Simulation summary

[ωB97X-D3(BJ)] protolysis of CpRh(CO)2 by CH3SH in the gas phase, giving Rh(CH3S)(CO)2 and cyclopentadiene: Rh-S distance (new bond in the first product) = 2.26 Å, Rh-S Mayer bond order (new bond in the first product) = 0.79, Hirshfeld charge on the Rh in the first product = 0.16 e, H-C distance (new bond in the second product) = 1.11 Å, H-C Mayer bond order (new bond in the second product) = 0.92
[ωB97X-D3(BJ)] gas-phase conversion of Rh(CH2CHCH2)3 to Rh(CH2CHCH2)2(CH3S) via protonolysis by CH3SH with release of CH3CHCH2: Rh-S distance (new bond in the first product) = 2.31 Å, Rh-S Mayer bond order (new bond in the first product) = 0.93, Hirshfeld charge on the Rh in the first product = 0.32 e, H-C distance (new bond in the second product) = 1.10 Å, H-C Mayer bond order (new bond in the second product) = 0.96